First-principles data

Q: What does r2SCAN+rVV10 give for a surface W atom (bonded to 10 W, and to N and Ta of the adsorbate; 0.1 Å above the adsorbate-free surface's top heavy atom) beside reacted Ta(NMe2)5 (split into C8H24N4Ta (on W) and C2H6N (on W)) on bare W(110) (coverage 0.88 per nm²) (remark: other products may be lower)?
A: The minimum W–W bond length is 2.72 angstrom, the longest W–W bond length is 3.26 angstrom, the substrate–adsorbate bond distance d(W–N) is 2.26 angstrom and the substrate–adsorbate bond distance d(W–Ta) is 2.87 angstrom.